Calculated properties

Q: What does r2SCAN give for BaCaS$_{2}$ [R$\bar{3}$m] (-0.8% biaxial strain in the (0001) plane)?
A: The elastic strain energy is 1.006 meV/atom and the avg. in-plane stress (+ = tension) is -0.730 GPa.

Task: estimate the PBEsol result for CdMgS$_{4}$Zn$_{2}$ [P$\bar{4}$2m] (-1% biaxial strain in the (001) plane).
Answer: elastic strain energy 0.936 meV/atom and avg. in-plane stress (+ = tension) -0.711 GPa

Task: estimate the MACE-MPA-0 (machine-learned potential) result for Cl$_{2}$Cs [I4/mmm] (-1.5% uniaxial strain along [100]).
Answer: elastic strain energy 0.387 meV/atom and uniaxial stress σ (positive in tension) -0.168 GPa

Q: What does r2SCAN give for CsCuK$_{4}$O$_{2}$Se [P4/mmm] (-1.5% uniaxial strain along [001])?
A: The elastic strain energy is 1.189 meV/atom and the uniaxial stress σ (positive in tension) is -0.897 GPa.

Q: What does rVV10 give for Br$_{3}$Pb [C2/m] (+3.38% shear strain between [100] and [010])?
A: The elastic strain energy is 1.282 meV/atom and the shear component of the stress tensor is 0.356 GPa.

Q: What does r²SCAN+SOC give for C$_{6}$Si$_{4}$TaTi [P3m1] (+2.4% biaxial strain in the (10-10) plane)?
A: The elastic strain energy is 18.37 meV/atom and the avg. in-plane stress (+ = tension) is 10.38 GPa.

Task: estimate the PBEsol result for Bi$_{2}$In$_{2}$OS$_{5}$ [P1] (-2.25% biaxial strain in the (010) plane, other dimensions held).
Answer: elastic strain energy 11.99 meV/atom and avg. in-plane stress (+ = tension) -3.917 GPa

Task: estimate the r2SCAN result for AgCu$_{8}$ [I4/mmm] (+0.8% biaxial strain in the (001) plane).
Answer: elastic strain energy 0.397 meV/atom and avg. in-plane stress (+ = tension) 0.909 GPa